Computed values

Q: What does r2SCAN meta-GGA give for an ordered alloy formed by replacing 1 out of every 8 Al atoms with Mg in aluminium nitride (P6₃mc, hexagonal) (wurtzite structure, neutral Al7MgN8 cell of symmetry P3m1, in shear on (10-10) along [-12-10], other stresses relaxed) (remark: not checked against measurements; earlier instabilities weren't tested)?
A: The ideal shear strength (first peak of the true stress) is 14.9 GPa, the engineering shear strain at the peak stress is 21 % and the change in the ideal shear strength from the pure host's is -25.3 %.

Q: What does HSE06 on r2SCAN geometries give for gallium mononitride (P6₃mc, hexagonal) (wurtzite structure, under a constant hydrostatic tension of 2 GPa, in shear on (0001) along [1-100], other stresses relaxed, stress and strain counted from the hydrostatic state) (remark: not checked against measurements)?
A: The ideal shear strength (estimated at r2SCAN's peak strain) is 22.0 GPa.